First-principles data

- Lu₄N₂S₂Se (space group C2/m): HSE theoretical density 7.818 g/cc, mean NN distance 2.323 Å, a 12.70 Å, lattice parameter b 3.757 Å, unit-cell edge length c 9.799 Å, β (conventional cell) 127.7 deg
- Cd₂Sc₃InO₈ (space group R3̄m): r²SCAN theoretical density 5.394 g/cc, mean NN distance 2.137 Å, a 6.393 Å, unit-cell edge length c 15.72 Å, mean bond length at the In site for 6-fold coordination 2.179 Å, mean bond length at the Sc site for 6-fold coordination 2.124 Å
- Cd2SnSiSb4 (space group I-42m): r²SCAN theoretical density 5.464 g/cc, mean NN distance 2.693 Å, a 6.338 Å, unit-cell edge length c 12.99 Å, average distance from the Sb site to its 4 nearest neighbors 2.771 Å
- Mg₃CdSe₂Te₂ (space group R3m): r²SCAN theoretical density 4.078 g/cc, mean NN distance 2.642 Å, a 4.417 Å, average distance from the Mg site to its 4 nearest neighbors 2.701 Å
- face-centered cubic ruthenium metal: r²SCAN theoretical density 12.34 g/cc, mean NN distance 2.680 Å, a 3.790 Å, minimum pair distance r_min around Ru sites 2.680 Å; vs experimental value: Ru (hcp, P63/mmc): density = 12.3 g/cm³ (300 K)
- HgSbO₂I (space group P2₁/m): GGA-PBEsol theoretical density 7.026 g/cc, mean NN distance 2.166 Å, a 7.345 Å, lattice parameter b 4.172 Å, unit-cell edge length c 7.429 Å, β (conventional cell) 92.20 deg
- BeInAlTe4 (space group I-4): GGA-PBEsol theoretical density 5.234 g/cc, mean NN distance 2.529 Å, a 6.004 Å, unit-cell edge length c 11.64 Å, mean bond length at the Te site for 3-fold coordination 2.629 Å
- lithium aluminum diselenide (space group P3̄m1): r²SCAN theoretical density 4.274 g/cc, mean NN distance 2.611 Å, a 3.686 Å, unit-cell edge length c 6.334 Å, average distance from the Se site to its 6 nearest neighbors 2.655 Å